- Hf2Mn3Ir in R-3m: r²SCAN shear modulus 89 GPa, Young's modulus 219 GPa